DFT results

compound & space group & method & remark & Debye temperature (elastic) [K] \\
\hline
orthorhombic La$_{2}$Co$_{5}$PtAl$_{4}$ & #65 & r2SCAN & doubtful & 305.2 \\
orthorhombic In$_{3}$AlAs$_{3}$Sb & #25 & PBEsol & - & 243.9 \\
CsCd2 & Imma & PBEsol & - & 114.1 \\
Mg2CdZn3Te6 & P3m1 & PBEsol & - & 191.4 \\
orthorhombic In$_{2}$Ga$_{3}$AlP$_{6}$ & #25 & GFN1-xTB (tight binding) & - & 348.2 \\
monoclinic Ag$_{2}$CdSiSeTe$_{3}$ & #8 & PBEsol & - & 173.9 \\
tetragonal Zr$_{2}$Ru & #139 & PBEsol & - & 349.9 \\
orthorhombic AgHg$_{2}$InTe$_{2}$Se$_{2}$ & #42 & LDA & - & 154.5 \\
hexagonal Ti$_{5}$Nb & #191 & PBEsol & - & 363.4 \\
K2TiH6 & P-62m & PBEsol & - & 515.4 \\
orthorhombic Ca$_{2}$SnS$_{3}$ & #71 & PET-OMAD-S (machine-learned potential) & - & 359.7 \\
tetragonal ordered Ba$_{0.25}$Ca$_{0.75}$Te & #123 & PBEsol & - & 221.5 \\